{"formula": "BiAgCl₄", "case": "atomically thin sheet", "xc": "DFT (r2SCAN)", "ionization energy [eV]": 6.5}
{"formula": "WNbS₂Se₂", "sg": "P6̄m2", "case": "+3% uniaxial strain along [0001], other dimensions held", "xc": "PBE+D3(BJ)", "average nearest-neighbour interatomic distance [Å]": 2.505, "shortest bond length from Nb to its first coordination sphere [Å]": 2.573, "maximum first-shell Nb–neighbour separation r_max [Å]": 2.573}
{"formula": "Nb", "sg": "Im-3m", "xc": "DFT (LDA)", "average vF [10⁵ m/s]": 5.859}
{"formula": "MnAgCaF₆", "sg": "C2/c", "xc": "PBE+U", "heat of formation [eV per atom]": -2.9}
{"formula": "ZnPbSSe", "sg": "P3m1", "case": "+3% uniaxial strain along [0001], other dimensions held", "xc": "rev-vdW-DF2", "strain-induced change in total energy [meV atom⁻¹]": 0.545, "uniaxial stress (tension positive) [GPa]": 0.363}
{"formula": "PtSb", "sg": "P63/mmc", "case": "on the lattice of NiSb", "xc": "DFT (r2SCAN)", "D(E) averaged from about 0.2 eV below to about 0.2 eV above EF [states/eV per atom]": 0.277, "average vF [10⁵ m/s]": 9.889}
{"formula": "Ge₃Si", "sg": "R3m", "xc": "DFT (LDA)", "heat of formation [eV per atom]": 0.0}
{"formula": "Pu2C3-type La₂C₃", "xc": "DFT (PBE)", "remark": "doubtful: it includes the strain energy of another functional's geometry", "heat of formation [eV per atom]": -0.2}